MoSi2(s) formation via Mo(PF3)6(g) + 2 SiH4(g) → MoSi2(s) + 6 PF3(g) + 4 H2(g); r2SCAN+rVV10//rev-vdW-DF2 (remark: this method missed its lab check, putting depositions too far uphill); reaction free energy with each gas at 1 bar (200 °C) -2.91 eV; reaction free energy with each gas at 1 bar (300 °C) -3.93 eV; reaction free energy with each gas at 1 bar (400 °C) -4.95 eV
reaction 2 [Al(CH3)2Cl]2(g) + NiCl2(g) → NiAl(s) + 3 Al(CH3)Cl2(g) + 5 CH3(g); RPBE//rev-vdW-DF2 (remark: this method missed its lab check, putting depositions too far uphill); reaction free energy with each gas at 1 bar (400 °C) 0.71 eV